DFT results

monoclinic Si₁₆C₁₅N (120) (Pm, #6); DFT-r2SCAN (remark: may be polar); surface energy: 2.57 J m⁻²